We ran r2SCAN on MnCo₃ [P6₃/mmc, hexagonal] and found that its E_f is 0.08 eV per atom. We ran r2SCAN on KAl₂SbO₆ [C2/m, monoclinic] and found that its E_f is -2.53 eV per atom.